{"compound": "Hf15PdSi16", "space_group": "Cm", "system": "dilute Pd solute", "method": "r2SCAN", "remark": "with the Pd on Si", "enthalpy of solution of the dopant [eV]": -0.37, "dopant solution enthalpy ΔH_sol at the solid solubility limit [eV]": 0.86, "change in supercell volume induced by a single dopant atom [Å³]": 6.4, "binding energy of the impurity-vacancy pair [eV]": -0.46}
{"compound": "CoSc15Ge32", "space_group": "Cm", "system": "dilute Co dopant", "method": "r2SCAN", "remark": "with the Co on Ge", "enthalpy of solution of the dopant [eV]": 1.10, "dopant solution enthalpy ΔH_sol at the solid solubility limit [eV]": 1.42, "change in supercell volume induced by a single dopant atom [Å³]": -1.9, "binding energy of the impurity-vacancy pair [eV]": 0.84}
{"compound": "MnZr15Si16", "space_group": "C2", "system": "dilute Mn dopant", "method": "LDA", "remark": "with the Mn on Si", "enthalpy of solution of the dopant [eV]": 0.96, "dopant solution enthalpy ΔH_sol at the solid solubility limit [eV]": 1.03, "change in supercell volume induced by a single dopant atom [Å³]": 1.0, "binding energy of the impurity-vacancy pair [eV]": -0.43}
{"compound": "Pt15AlSi24", "space_group": "P3m1", "system": "dilute Al solute", "method": "r2SCAN", "remark": "with the Al on Si", "enthalpy of solution of the dopant [eV]": -1.19, "dopant solution enthalpy ΔH_sol at the solid solubility limit [eV]": -0.07, "change in supercell volume induced by a single dopant atom [Å³]": 1.0, "binding energy of the impurity-vacancy pair [eV]": -0.28}
{"compound": "Cu24Al7Ge", "space_group": "Imm2", "system": "dilute Ge solute", "method": "r2SCAN", "enthalpy of solution of the dopant [eV]": 0.23, "dopant solution enthalpy ΔH_sol at the solid solubility limit [eV]": 0.23, "change in supercell volume induced by a single dopant atom [Å³]": 1.3, "binding energy of the impurity-vacancy pair [eV]": 0.19}
{"compound": "PdCu24Al7", "space_group": "Imm2", "system": "dilute Pd solute", "method": "r2SCAN", "remark": "with the Pd on Cu", "enthalpy of solution of the dopant [eV]": -0.85, "dopant solution enthalpy ΔH_sol at the solid solubility limit [eV]": 0.35, "change in supercell volume induced by a single dopant atom [Å³]": 3.8, "binding energy of the impurity-vacancy pair [eV]": 0.11}
{"compound": "CrZr48Si15", "space_group": "P1", "system": "dilute Cr dopant", "method": "LDA", "enthalpy of solution of the dopant [eV]": 0.94, "dopant solution enthalpy ΔH_sol at the solid solubility limit [eV]": 0.97, "change in supercell volume induced by a single dopant atom [Å³]": -1.1, "binding energy of the impurity-vacancy pair [eV]": 0.19}
{"compound": "Ir16Si15As", "space_group": "Cm", "system": "dilute As dopant", "method": "r2SCAN", "enthalpy of solution of the dopant [eV]": -0.06, "dopant solution enthalpy ΔH_sol at the solid solubility limit [eV]": 0.54, "change in supercell volume induced by a single dopant atom [Å³]": 3.0, "binding energy of the impurity-vacancy pair [eV]": 0.32}
{"compound": "MnTi15Si16", "space_group": "Cm", "system": "dilute Mn dopant", "method": "r2SCAN", "enthalpy of solution of the dopant [eV]": 0.17, "dopant solution enthalpy ΔH_sol at the solid solubility limit [eV]": 0.84, "change in supercell volume induced by a single dopant atom [Å³]": -1.5, "binding energy of the impurity-vacancy pair [eV]": 0.24}
{"compound": "PbNb15B16", "space_group": "Cmm2", "system": "dilute Pb dopant", "method": "r2SCAN", "enthalpy of solution of the dopant [eV]": 5.38, "dopant solution enthalpy ΔH_sol at the solid solubility limit [eV]": 5.38, "change in supercell volume induced by a single dopant atom [Å³]": 5.4, "binding energy of the impurity-vacancy pair [eV]": 1.66}
{"compound": "AgPt15Si8", "space_group": "I-4m2", "system": "dilute Ag dopant", "method": "r2SCAN", "enthalpy of solution of the dopant [eV]": 0.89, "dopant solution enthalpy ΔH_sol at the solid solubility limit [eV]": 0.89, "change in supercell volume induced by a single dopant atom [Å³]": 3.0, "binding energy of the impurity-vacancy pair [eV]": 0.18}
{"compound": "PdPt15Si24", "space_group": "P3m1", "system": "dilute Pd solute", "method": "r2SCAN", "enthalpy of solution of the dopant [eV]": -0.70, "dopant solution enthalpy ΔH_sol at the solid solubility limit [eV]": 0.39, "change in supercell volume induced by a single dopant atom [Å³]": -0.2, "binding energy of the impurity-vacancy pair [eV]": 0.07}
{"compound": "Hf24CrGe15", "space_group": "Imm2", "system": "dilute Cr solute", "method": "r2SCAN", "remark": "with the Cr on Hf", "enthalpy of solution of the dopant [eV]": 0.75, "dopant solution enthalpy ΔH_sol at the solid solubility limit [eV]": 0.78, "change in supercell volume induced by a single dopant atom [Å³]": -5.0, "binding energy of the impurity-vacancy pair [eV]": 0.48}
{"compound": "Sc15PdGe32", "space_group": "Cm", "system": "dilute Pd solute", "method": "r2SCAN", "remark": "with the Pd on Ge", "enthalpy of solution of the dopant [eV]": -0.31, "dopant solution enthalpy ΔH_sol at the solid solubility limit [eV]": 0.89, "change in supercell volume induced by a single dopant atom [Å³]": -0.9, "binding energy of the impurity-vacancy pair [eV]": -0.19}
{"compound": "FeZr16Si7", "space_group": "I422", "system": "dilute Fe dopant", "method": "r2SCAN", "enthalpy of solution of the dopant [eV]": 0.58, "dopant solution enthalpy ΔH_sol at the solid solubility limit [eV]": 0.88, "change in supercell volume induced by a single dopant atom [Å³]": 0.5, "binding energy of the impurity-vacancy pair [eV]": -0.13}
{"compound": "CdRh15Y16", "space_group": "Fm-3m", "system": "dilute Cd dopant", "method": "r2SCAN", "remark": "with the Cd on Y", "enthalpy of solution of the dopant [eV]": -0.18, "dopant solution enthalpy ΔH_sol at the solid solubility limit [eV]": 0.08, "change in supercell volume induced by a single dopant atom [Å³]": -9.0, "binding energy of the impurity-vacancy pair [eV]": 0.14}
{"compound": "Zr16ScSi7", "space_group": "I422", "system": "dilute Sc dopant", "method": "r2SCAN", "remark": "with the Sc on Zr", "enthalpy of solution of the dopant [eV]": 0.16, "dopant solution enthalpy ΔH_sol at the solid solubility limit [eV]": 0.31, "change in supercell volume induced by a single dopant atom [Å³]": 0.4, "binding energy of the impurity-vacancy pair [eV]": 0.15}
{"compound": "Pt15NiSi8", "space_group": "I-4m2", "system": "dilute Ni dopant", "method": "r2SCAN", "enthalpy of solution of the dopant [eV]": -0.36, "dopant solution enthalpy ΔH_sol at the solid solubility limit [eV]": 0.22, "change in supercell volume induced by a single dopant atom [Å³]": -4.3, "binding energy of the impurity-vacancy pair [eV]": -0.15}
{"compound": "Pd16MoSi15", "space_group": "Cm", "system": "dilute Mo dopant", "method": "r2SCAN", "remark": "with the Mo on Pd", "enthalpy of solution of the dopant [eV]": -0.38, "dopant solution enthalpy ΔH_sol at the solid solubility limit [eV]": 1.04, "change in supercell volume induced by a single dopant atom [Å³]": 0.7, "binding energy of the impurity-vacancy pair [eV]": -0.64}
{"compound": "InPt11Ge24", "space_group": "P2/m", "system": "dilute In dopant", "method": "r2SCAN", "remark": "with the In on Ge", "enthalpy of solution of the dopant [eV]": 0.24, "dopant solution enthalpy ΔH_sol at the solid solubility limit [eV]": 0.65, "change in supercell volume induced by a single dopant atom [Å³]": 7.9, "binding energy of the impurity-vacancy pair [eV]": 0.58}
{"compound": "LaHf15N8", "space_group": "Imm2", "system": "dilute La solute", "method": "r2SCAN", "enthalpy of solution of the dopant [eV]": 2.59, "dopant solution enthalpy ΔH_sol at the solid solubility limit [eV]": 2.59, "change in supercell volume induced by a single dopant atom [Å³]": 11.8, "binding energy of the impurity-vacancy pair [eV]": 0.33}
{"compound": "AgMo24Si7", "space_group": "Im-3", "system": "dilute Ag dopant", "method": "r2SCAN", "enthalpy of solution of the dopant [eV]": 1.44, "dopant solution enthalpy ΔH_sol at the solid solubility limit [eV]": 1.44, "change in supercell volume induced by a single dopant atom [Å³]": 4.8, "binding energy of the impurity-vacancy pair [eV]": -0.02}
{"compound": "Hf15BiN8", "space_group": "Imm2", "system": "dilute Bi dopant", "method": "r2SCAN", "enthalpy of solution of the dopant [eV]": 4.27, "dopant solution enthalpy ΔH_sol at the solid solubility limit [eV]": 4.66, "change in supercell volume induced by a single dopant atom [Å³]": 6.4, "binding energy of the impurity-vacancy pair [eV]": 1.85}
{"compound": "PtTa11Si24", "space_group": "C2", "system": "dilute Pt dopant", "method": "r2SCAN", "remark": "with the Pt on Si", "enthalpy of solution of the dopant [eV]": 0.30, "dopant solution enthalpy ΔH_sol at the solid solubility limit [eV]": 1.45, "change in supercell volume induced by a single dopant atom [Å³]": 5.9, "binding energy of the impurity-vacancy pair [eV]": -0.04}